DFT results

formula & system & theory & remark & surface-modification-induced change in vacuum level relative to the electrostatic potential at the slab center [eV] \\
\hline
AlN(10-10), with one OH on each top Al and one H on each top N, after adsorbing 2.2 HF per nm² & lateral cell area of 0.93 nm² & r²SCAN+rVV10 & a rebuilt layer, which a real surface needn't reach; the starting surface has a lower form & -0.86 \\